Computed values

Q: What does r2SCAN+D3(BJ) give for a Ga_Hg center (site 1 of 2) in Hg₃ZrSe₂Cl₆ in P2₁/c, no. 14 (16.7% Ga doping)?
A: The lattice parameter a is 6.513 Å, the b-axis length is 7.408 Å, the c lattice constant is 13.49 Å and the per-atom volume change ΔV/V0 is -0.239 %.

Q: What does r²SCAN give for CaPb₄S₅ in Immm, no. 71?
A: The lattice parameter a is 4.181 Å, the b-axis length is 5.929 Å, the c lattice constant is 21.02 Å, the ρ is 6.559 g cm⁻³, the mean nearest-neighbour distance is 2.929 Å and the shortest interatomic distance is 2.871 Å.

Q: What does GGA-PBEsol give for Co₂Ag₂Cu₃ in C2/m, no. 12?
A: The lattice parameter a is 8.552 Å, the b-axis length is 3.524 Å, the c lattice constant is 5.946 Å, the ρ is 9.762 g cm⁻³, the mean nearest-neighbour distance is 2.461 Å and the ∠(a, c) of the conventional cell is 95.65 deg.

Task: estimate the r²SCAN result for a Ge_O center in hafnon (HfSiO₄) (1-in-24 replacement).
Answer: lattice parameter a 6.627 Å, c lattice constant 6.118 Å, average distance from the impurity site to its closest neighbour 2.092 Å and per-atom volume change ΔV/V0 4.666 %

Task: estimate the r²SCAN result for CaPd₆In₆ in Immm, no. 71.
Answer: lattice parameter a 5.610 Å, b-axis length 9.095 Å and c lattice constant 9.742 Å

Task: estimate the r²SCAN result for Hf₄TeS in Amm2, no. 38.
Answer: lattice parameter a 12.34 Å, b-axis length 3.460 Å, c lattice constant 6.001 Å, ρ 11.33 g cm⁻³, mean nearest-neighbour distance 2.786 Å and average distance between Te and its 6 nearest neighbours 2.914 Å

Task: estimate the r2SCAN+D3(BJ) result for a bromine substitutional on arsenic in rhombohedral As2Te3 (site fraction 1/14).
Answer: lattice parameter a 4.092 Å, c lattice constant 29.51 Å, doped-site bond distance d_avg, averaged over the 6 nearest neighbours 3.416 Å and per-atom volume change ΔV/V0 1.603 %

Task: estimate the r²SCAN result for vanadium on the titanium site (site 1 of 2) in La₂Ti₂SiO₉ in C2/m, no. 12 (1-in-4 replacement).
Answer: lattice parameter a 16.93 Å, b-axis length 5.712 Å, c lattice constant 7.704 Å, doped-site bond distance d_avg, averaged over the 6 nearest neighbours 1.922 Å and per-atom volume change ΔV/V0 -0.391 %

Q: What does r²SCAN give for InGaS₂ in I4/mcm, no. 140?
A: The lattice parameter a is 7.891 Å and the c lattice constant is 5.908 Å.

Q: What does r²SCAN give for an O_N center (site 4 of 7) in HfZr₂Ti₄N₇ in R3m, no. 160 (14.3% O doping)?
A: The lattice parameter a is 3.094 Å, the c lattice constant is 53.52 Å, the doped-site bond distance d_avg, averaged over the 6 nearest neighbours is 2.277 Å and the per-atom volume change ΔV/V0 is 0.125 %.

Task: estimate the r²SCAN result for a Mg_Au center in AuIn₂ in Fm-3m, no. 225 (1-in-8 replacement).
Answer: lattice parameter a 6.615 Å, doped-site bond distance d_avg, averaged over the 8 nearest neighbours 2.940 Å and per-atom volume change ΔV/V0 1.892 %

Task: estimate the r²SCAN result for CuInS2 in R3m.
Answer: lattice parameter a 3.919 Å and c lattice constant 19.17 Å